Formula  Symmetry  Case  Method  Cell volume per atom [Å3/atom]
tetragonal Ga$_2$AlBP$_4$  P$\bar{4}$2m, No. 111  -  GFN1-xTB (tight binding)  19.5
orthorhombic TlCu$_2$NbS$_4$  Ama2, No. 40  -  r2SCAN+SOC  23.5
trigonal Bi$_2$STeF$_2$  P3m1, No. 156  -  optPBE-vdW  25.1
tetragonal Sc$_2$CoIn  P4/mmm, No. 123  -1.5% biaxial strain parallel to (100)  r²SCAN  18.7